When the ligand redistribution AlH(CH3)2(g) + Al(C2H5)3(g) → Al(C2H5)(CH3)2(g) + AlH(C2H5)2(g) is calculated with PW6B95-D3(BJ)//ωB97X-D3(BJ) (remark: not checked against measurements), the enthalpy of reaction at 298 K is 0.1 kJ mol⁻¹.